Task: estimate the r2SCAN meta-GGA result for lead replacing indium (PbIn) in tetragonal InAlP2 [#115].
Answer: nearest-neighbour Pb–P distance, charge state -1 2.76 Å and Pb off-site displacement, q = -1 0.02 Å